* bare Ag(111), ordered monolayer of the phosphonic acid C6H6F9O3P (R-PO(OH)2 → RPO3H* + ½ H2, R = 1H,1H,2H,2H-perfluorohexyl), 3.47 molecules per nm², 1 per cell: rev-vdW-DF2 (remark: not checked against measurements) ΔE_rxn per molecule (vs uncoated surface + gas, negative if favourable) -1.45 eV, areal reaction energy ΔE/A (uncoated surface and gas as reference, ΔE < 0 favorable) -5.0 eV/nm², work function of the unfunctionalized surface 4.81 eV
* pristine RuAl(110), ordered monolayer of the alkyne C10H18 (R-C≡CH → RCC* + ½ H2, R = octyl), 3.99 molecules per nm², 1 per cell: rev-vdW-DF2 (remark: not checked against measurements; r2SCAN+rVV10's magnetism here may be an artefact) ΔE_rxn per molecule (vs uncoated surface + gas, negative if favourable) -2.87 eV, areal reaction energy ΔE/A (uncoated surface and gas as reference, ΔE < 0 favorable) -11.5 eV/nm², work function of the unfunctionalized surface 4.96 eV
* bare Au(111), ordered monolayer of the sulfonic acid C6H6O3S (R-SO3H → RSO3* + ½ H2, R = phenyl), 4.58 molecules per nm², 2 per cell: BEEF-vdW on rev-vdW-DF2 geometries (remark: not checked against measurements; without the herringbone reconstruction) ΔE_rxn per molecule (vs uncoated surface + gas, negative if favourable) -0.08 eV, work function of the unfunctionalized surface 5.38 eV
* bare Ni(111), ordered monolayer of the alkyne C8H6 (R-C≡CH → RCC* + ½ H2, R = phenyl), 4.81 molecules per nm², 2 per cell: optB88-vdW on rev-vdW-DF2 geometries (remark: not checked against measurements) ΔE_rxn per molecule (vs uncoated surface + gas, negative if favourable) -2.12 eV
* alpha-phase Al2O3 with a clean exposed (1-102) plane, ordered monolayer of the amine C6H7N (R-NH2 → RNH2*, R = phenyl), 4.11 molecules per nm², 2 per cell: optB88-vdW on rev-vdW-DF2 geometries (remark: not checked against measurements) ΔE_rxn per molecule (vs uncoated surface + gas, negative if favourable) -2.04 eV